First-principles data

According to r2SCAN meta-GGA, tetragonal VCu2 intermetallic [No. 139] has a bare Drude plasma energy of 5.12 eV, a lowest volume plasmon energy Ep of 13.01 eV, a Q_LSP (−ε′/ε″) at 633 nm of 0.06, a solar absorptance at zero transmittance of 39 %, a VLT (10 nm film) of 23 % and an average interband contribution to Im(ε) in the 800–2500 nm range of 32. According to r2SCAN meta-GGA, orthorhombic LaIrIn4 intermetallic [No. 51] has a bare Drude plasma energy of 1.78 eV, a lowest principal unscreened plasma frequency of 1.71 eV, a lowest volume plasmon energy Ep of 12.45 eV, a solar absorptance at zero transmittance of 42 %, a VLT (10 nm film) of 16 % and a spectral extent of optical hyperbolicity of 0.00 eV. According to r2SCAN+rVV10, rhombohedral Y8Sn3Te4Se [No. 166] has a bare Drude plasma energy of 3.31 eV, a lowest principal unscreened plasma frequency of 3.25 eV, a lowest volume plasmon energy Ep of 15.07 eV, a solar absorptance at zero transmittance of 62 %, a VLT (10 nm film) of 40 % and a spectral extent of optical hyperbolicity of 0.00 eV. At the r2SCAN+rVV10 level, Ca2InBi2 [P63/mmc] shows a bare Drude plasma energy of 3.75 eV, a lowest principal unscreened plasma frequency of 3.46 eV, a lowest volume plasmon energy Ep of 12.19 eV, a Q_LSP (−ε′/ε″) at 633 nm of 0.11, a solar absorptance at zero transmittance of 50 % and a VLT (10 nm film) of 32 %.